Simulation summary

CCSD(T)//ωB97X-D3(BJ) predicts that the reaction NbOF3(g) → NbOF2(g) + F(g) (remark: not checked against measurements; some of this molecule's thresholds have a large triples correction) has a BDE at 0 K of 6.22 eV.
r2SCAN-D4//ωB97X-D3(BJ) gives the reaction AsH(OH)(g) → As(OH)(g) + H(g) (remark: not checked against measurements) a BDE at 0 K of 2.81 eV.
r2SCAN-D4//ωB97X-D3(BJ) gives the reaction WHF3(g) → WHF2(g) + F(g) (remark: not checked against measurements; a ground state's spin is unsure) a BDE at 0 K of 5.67 eV.
r2SCAN-D4//ωB97X-D3(BJ) predicts that the gas-phase dissociation ZrEt4 → ZrEt3 + C2H5 (remark: not checked against measurements) has a BDE at 0 K of 2.70 eV.
CCSD(T)//ωB97X-D3(BJ) predicts that the gas-phase dissociation Al(NCO) → Al + NCO (remark: not checked against measurements) has a BDE at 0 K of 5.29 eV.
B2GP-PLYP-D3(BJ)//ωB97X-D3(BJ) predicts that the gas-phase dissociation SnPhCl3 → SnCl3 + Ph (remark: not checked against measurements) has a BDE at 0 K of 3.37 eV.
ωB97M-V//ωB97X-D3(BJ) predicts that the reaction SnH2(C2H4)(g) → SnH(C2H4)(g) + H(g) (remark: not checked against measurements) has a BDE at 0 K of 2.61 eV.
PBE0-D3(BJ)//ωB97X-D3(BJ) predicts that the gas-phase dissociation n-C4H10 → C2H5 + C2H5 (parent molecule: butane) (remark: not checked against measurements) has a BDE at 0 K of 3.55 eV.